- SrPd(SO4)2 (space group R-3): r²SCAN atomic volume 12.2 Å3/atom
- lutetium orthoaluminate perovskite: r²SCAN density of states effective mass for electrons 0.73 m_e, effective density of states for electrons at T = 300 K 1.6e+19 cm⁻³, CB1–CB2 separation 0.18 eV, effective mass of a hole (m*h) 3.4 m_e, hole density-of-states effective mass 4.1 m_e, VB effective density of states at 300 K 2.1e+20 cm⁻³
- orthorhombic C12H12NaO12Sm (space group #20): r2SCAN+rVV10 average atomic basin volume of sodium from Bader analysis 8.8 Å³, average atomic basin volume of samarium from Bader analysis 14.6 Å³, average atomic basin volume of hydrogen from Bader analysis 4.0 Å³, average atomic basin volume of carbon from Bader analysis 8.4 Å³, average atomic basin volume of oxygen from Bader analysis 16.8 Å³
- monoclinic silver gold fluoride (Ag2AuF6) (space group #14): r²SCAN intraband plasma frequency 0.44 eV, vF,rms 0.98 ×10⁵ m/s, electrical resistivity times electron MFP 267 ×10⁻¹⁶ Ω m², minimum plasma energy ħω_p 0.17 eV, maximum plasma frequency 0.53 eV, resistivity scaling figure of merit ρλ for the best axis 189 ×10⁻¹⁶ Ω m²